Calculated properties

* HfFeGe(001) surface (space group P4/nmm, no. 129), 6.2 Å slab: r²SCAN surface energy per unit area 1.12 J m⁻²
* InAu3Sn(100) surface (space group Pmmn, no. 59), 3.7 Å slab: r²SCAN surface energy per unit area 0.58 J m⁻²
* BaPdSn(001) surface (space group P2_13, no. 198), 10.6 Å slab: GGA-PBEsol surface energy per unit area 0.78 J m⁻²
* InAl4As4Sb (space group R3m), (11-20) surface, 8.3 Å film: PET-OMAD-S+D3(BJ) (machine-learned potential) surface energy per unit area 0.89 J m⁻²
* RbMnSe2(100) surface (space group I-4m2, no. 119), 5.9 Å slab: HSE (remark: doubtful: it includes the strain energy of another functional's geometry) surface energy per unit area 0.41 J m⁻²
* CeNiZn (space group P-62m), (10-10) surface, 5.9 Å film: GGA-PBEsol surface energy per unit area 1.62 J m⁻²
* pyrite-type PtO2(001) surface, 9.8 Å slab: vdW-DF3-opt2 (remark: doubtful: it includes the strain energy of another functional's geometry) surface energy per unit area 1.74 J m⁻²
* TiAgIn(100) surface (space group C2/m, no. 12), 14.3 Å slab: PBEsol+SOC (remark: doubtful: it includes the strain energy of another functional's geometry) surface energy per unit area 1.35 J m⁻²
* Zr2Ni2Sn(100) surface (space group P4_2/mnm, no. 136), 3.5 Å slab: PET-OMat-S (machine-learned potential) surface energy per unit area 1.75 J m⁻²
* Hf4NiSi(101) surface (space group P4/mcc, no. 124), 4.0 Å slab: r²SCAN surface energy per unit area 2.07 J m⁻²
* MnNiSe3(0001) surface (space group R-3, no. 148), 10.5 Å slab: rMS-RPBEl (remark: doubtful: it includes the strain energy of another functional's geometry) surface energy per unit area -0.22 J m⁻²
* Zr4WZn3(110) surface (space group P4/mmm, no. 123), 7.1 Å slab: MACE-MPA-0 (machine-learned potential) surface energy per unit area 1.75 J m⁻²
* RhPtPd4 (space group C2/m), (001) surface, 12.6 Å film: r²SCAN surface energy per unit area 2.17 J m⁻²
* PtNi3Al4(100) surface (space group I4/mmm, no. 139), 4.1 Å slab: HSE (remark: doubtful: it includes the strain energy of another functional's geometry) surface energy per unit area 1.66 J m⁻²
* La4Au2Ag3(10-10) surface (space group P-3m1, no. 164), 8.8 Å slab: PET-OMAD-S (machine-learned potential) surface energy per unit area 0.98 J m⁻²
* Sr2PtAl (space group R3m), (11-20) surface, 6.5 Å film: HSE (remark: doubtful: it includes the strain energy of another functional's geometry) surface energy per unit area 0.67 J m⁻²